With r²SCAN, we obtain for a pair made of a fluorine atom occupying an oxygen lattice site and a vacant zinc site in ZnO (total magnetic moment 1 μB for q = 0 and 0 μB for q = -1) (remark: such barriers missed their lab check, and real ones can be far lower) a classical thermal barrier for electron capture from the 1D configuration-coordinate model, starting charge state 0 of 0.38 eV, a Marcus barrier for electron capture in charge state 0 of 0.49 eV, a ΔEb for hole capture, q = -1 (classical, from potential energy curves along the configuration coordinate) of 0.00 eV and a Marcus activation energy for hole capture by the defect in charge state -1 of 0.00 eV.
With transition-state theory on HSE06-D3(BJ)//r2SCAN+rVV10, we obtain for the reaction O-H* + Sn(NMe2)4 → O-Sn(NMe2)3* + HNMe2 (first ligand exchange) on hydroxylated β-Ga₂O₃(010) bearing 5.8 terminal and 5.8 bridging OH groups per nm² (slab area 1.37 nm² per cell) (remark: r2SCAN+rVV10 missed its lab check on barriers; a lower path may exist) a log10 k for the surface reaction of the adsorbed reactant (k in s⁻¹, 100 °C) of 9.1, a log10 k for the surface reaction of the adsorbed reactant (k in s⁻¹, 200 °C) of 9.8, a log10 k for the surface reaction of the adsorbed reactant (k in s⁻¹, 300 °C) of 10.3 and a log10 k for the surface reaction of the adsorbed reactant (k in s⁻¹, 400 °C) of 10.7.
With harmonic transition-state theory on optB88-vdW//rev-vdW-DF2, we obtain for the reaction Co(tmeda)Cl2* → Co(tmeda)Cl* + Cl* on Si-terminated CoSi2(111) precovered with 6.1 I per nm² (1.49 nm² cell, tmeda: tetramethylethylenediamine) (remark: the same calculation in rev-vdW-DF2 missed its lab check on clean surfaces' barriers; an adsorbed state may be short-lived; the layer rearranges into a higher form than its reference, and a lower one may exist; the search may have missed a lower arrangement of the layer; no saddle, and the path may rise further; may be too fast, as any rise to the separated fragments isn't counted) a log10 kf(200 °C) in s⁻¹ of 3.4, a log10 kf(300 °C) in s⁻¹ of 4.9 and a log10 kf(400 °C) in s⁻¹ of 6.0.
With rev-vdW-DF2, we obtain for Ag substituting for N in free-standing single-layer h-BN (remark: the electrons may not be bound; such values missed their lab check) a (0/−) thermodynamic transition level above the valence band edge of 4.28 eV and a vacuum-referenced (0/-1) charge transition level of -1.69 eV.
With G0W0@r2SCAN + r2SCAN relaxation energies, we obtain for platinum in an interstitial position in WO₃ (space group P2₁/c) (remark: a lower state may be missing; spin-orbit coupling matters here, and is left out; less sure for a partly filled d or f shell; an unsure finite-size correction; the carriers may be the host's own; a charge may not be stable; the host's gap is unsure; not converged with the cell's size; not checked against measurements) a (5+/4+) thermodynamic transition level above the valence band edge of 0.03 eV.
Calculations on Ga:ZrO₂ in the antipolar Pbca phase, 6.25 cation% Ga, with compensating V_O on 1.56% of O sites (epitaxially strained to the (001) plane of the polar phase at -3% biaxial strain, in its own lowest-energy orientation, single Zr₃₀Ga₂O₆₃ SQS) with PBEsol (remark: not checked against measurements) yield a relative energy with respect to the ferroelectric Pca2_1 film of -61.6 meV per formula unit.
Calculations on iron in an interstitial position in ordered Ga₀.₂₅Al₀.₇₅P (space group P4̄3m) (ordered phase of the alloy, optimal growth conditions for incorporation, Fe chemical potential -0.09 eV relative to its elemental reference) with r2SCAN with HSE06 band edges (remark: a lower state may be missing; not checked against measurements) yield an E_form at the VBM (q = +2) of 0.36 eV, an E_form at the VBM (q = +1) of 0.90 eV, an E_form at the VBM (q = 0) of 2.49 eV, an E_form at the VBM (q = -1) of 5.12 eV, an E_form at the VBM (q = -2) of 8.06 eV and a formation energy with the Fermi level at midgap of 2.05 eV.
Calculations on TaAl₃ (space group I4/mmm) (D0₂₂ structure, equibiaxial tensile loading of the (100) plane, plane normal stress-free) with r²SCAN (remark: past the first instability in r2SCAN) yield a stored elastic energy when biaxially strained by 9% of 177.8 meV atom⁻¹, a stored elastic energy when biaxially strained by 10% of 210.8 meV atom⁻¹, a stored elastic energy when biaxially strained by 11% of 243.4 meV atom⁻¹ and a stored elastic energy when biaxially strained by 12% of 273.3 meV atom⁻¹.
Calculations on an O vacancy near the interface of GeO2 on Ge(111) (3.6 Å into the amorphous GeO2 from interface 1, at a site bonded to 2 Ge) with HSE06 (remark: one site in one model) yield a net spin magnetic moment in charge state 0 of 0.00 Bohr magnetons and a minimum germanium–germanium separation across the vacancy in the 0 charge state of 2.54 Å.
With PBEsol on r2SCAN geometries, we obtain for Be migration by the vacancy mechanism in RuTi (space group Pm-3m) (on Ti's site, paired with a vacancy of Ti) (remark: not checked against measurements; an upper bound; activation energies built on it missed their lab check) an Em (3D) of 2.75 eV and a highest transition-state energy among the impurity hops, referenced to the ground-state impurity–vacancy complex of 1.42 eV.
With r²SCAN, we obtain for oxygen interstitial near the heterointerface of an amorphous SiO₂ film on amorphous InGaZnO₄ (on the a-SiO₂ side, 1.8 Å from interface 1, bonds to Si: 2 at charge +2, 2 at charge -2) (remark: one site in one model; includes a wider rearrangement of the stack; the defect moves or rebonds away from this site; not converged with the cell's size; an unsure charge correction; its depth differs with its charge; the same calculation in HSE06 missed its lab check) an effective electron correlation energy, U_eff, of the defect in charge state +1 of -0.57 eV.
Calculations on an O atom (bonded to 2 In and 1 Ga; 2.91 Å from the defect) at an O vacancy (charge 0; the missing O was bonded to 2 In and 1 Ga; nearest metals Ga at 1.5 Å, In at 1.8 Å, In at 2.3 Å, Ga at 3.4 Å and Ga at 3.4 Å) in amorphous In-Ga oxide (In:Ga = 1:2) with LAK on r2SCAN geometries (remark: such values missed their lab check; a learned potential made the glass) yield a ¹⁷O QCC (C_Q) of 5.41 MHz.
With harmonic transition-state theory on r2SCAN+rVV10//rev-vdW-DF2, we obtain for the conversion of adsorbed Cp to adsorbed CHCHCHCHCH on Ir(100) (remark: the same calculation in rev-vdW-DF2 missed its lab check on barriers) a log10 kf(200 °C) in s⁻¹ of 3.4, a log10 kf(300 °C) in s⁻¹ of 5.0, a log10 kf(400 °C) in s⁻¹ of 6.2 and a decadic logarithm of the backward rate coefficient in s⁻¹ at 300 °C of 7.4.
With r2SCAN-D4 on a saddle from the learned potential OrbMol-v2, we obtain for the gas-phase protolysis PtCl2(CO)2 + CH3SH → Pt(CH3S)Cl(CO)2 + HCl (remark: not checked against measurements; DFT didn't confirm this saddle) a singlet TS electronic energy with respect to the isolated reactants of 29.2 kJ/mol.
With r2SCAN+rVV10, we obtain for Hf(NEtMe)4 adsorbed on bare Pd(111) (coverage 0.61 × 10¹⁴ cm⁻², molecular state) a shortest bond length between an Hf atom of the adsorbate and an Pd atom of the surface of 2.79 Å, a shortest bond length between an N atom of the adsorbate and an Pd atom of the surface of 2.19 Å, a largest Δd(Hf-N) on adsorption of 0.133 Å, a largest Δd(C-N) on adsorption of 0.031 Å and a largest C-C bond length change, adsorbed minus free molecule of -0.013 Å.
With optB88-vdW//rev-vdW-DF2, we obtain for CH₃CH₂OH* → CH₂CH₂OH* + H* on Rh(111) already carrying 9.9 × 10¹⁴ F adatoms/cm² (cell cross-section 1.01 nm^2) (remark: not checked against measurements) a ΔE of reaction with adsorbates at infinite separation of 0.64 eV.